Simulation summary

hexagonal AuO₂Pd (space group P6₃/mmc, #194) / r2SCAN meta-GGA / free-carrier plasma energy without interband screening 2.04 eV / minimum unscreened plasma energy over polarizations 0.94 eV / energy of the lowest-lying plasmon 7.82 eV / solar absorptivity of the opaque material 61 % / visible light transmission (VLT) through a 10 nm film 45 % / energy width ΔE of the hyperbolic window 0.01 eV
monoclinic GeSc₆Se₃Te₂ (space group C2/m, #12) / r2SCAN meta-GGA / free-carrier plasma energy without interband screening 3.10 eV / minimum unscreened plasma energy over polarizations 2.91 eV / energy of the lowest-lying plasmon 17.50 eV / solar absorptivity of the opaque material 58 % / visible light transmission (VLT) through a 10 nm film 49 % / energy width ΔE of the hyperbolic window 0.00 eV
tetragonal As₂CuLa₂O₂Pd (space group P-4m2, #115) / r2SCAN meta-GGA / free-carrier plasma energy without interband screening 3.53 eV / minimum unscreened plasma energy over polarizations 0.63 eV / energy of the lowest-lying plasmon 1.58 eV / width of the transparent region above the plasmon frequency 0.40 eV / solar absorptivity of the opaque material 59 % / visible light transmission (VLT) through a 10 nm film 57 %
CaLaPtSi3 (space group Fmmm) / r2SCAN meta-GGA / free-carrier plasma energy without interband screening 1.92 eV / minimum unscreened plasma energy over polarizations 1.56 eV / energy of the lowest-lying plasmon 13.99 eV / solar absorptivity of the opaque material 53 % / visible light transmission (VLT) through a 10 nm film 23 % / energy width ΔE of the hyperbolic window 0.00 eV
tetragonal Mg₅Sc₄Zr (space group P4/mmm, #123) / r2SCAN meta-GGA / free-carrier plasma energy without interband screening 2.90 eV / minimum unscreened plasma energy over polarizations 2.16 eV / energy of the lowest-lying plasmon 12.26 eV / −Re(ε)/Im(ε) at a wavelength of 633 nm 0.13 / solar absorptivity of the opaque material 42 % / visible light transmission (VLT) through a 10 nm film 24 %
hexagonal AuCs₃Po (space group P6₃/m, #176) / r²SCAN+rVV10 / free-carrier plasma energy without interband screening 2.04 eV / minimum unscreened plasma energy over polarizations 0.64 eV / energy of the lowest-lying plasmon 1.67 eV / width of the transparent region above the plasmon frequency 0.60 eV / solar absorptivity of the opaque material 75 % / visible light transmission (VLT) through a 10 nm film 86 %
tetragonal IrSrZn₃ (space group P4/nmm, #129) / r2SCAN meta-GGA / free-carrier plasma energy without interband screening 3.86 eV / minimum unscreened plasma energy over polarizations 3.43 eV / energy of the lowest-lying plasmon 12.44 eV / solar absorptivity of the opaque material 49 % / visible light transmission (VLT) through a 10 nm film 23 % / energy width ΔE of the hyperbolic window 0.00 eV
orthorhombic Al₃RhY (space group Pnma, #62) / r2SCAN meta-GGA / free-carrier plasma energy without interband screening 3.42 eV / minimum unscreened plasma energy over polarizations 2.50 eV / energy of the lowest-lying plasmon 15.46 eV / −Re(ε)/Im(ε) at a wavelength of 633 nm 0.30 / solar absorptivity of the opaque material 43 % / visible light transmission (VLT) through a 10 nm film 38 %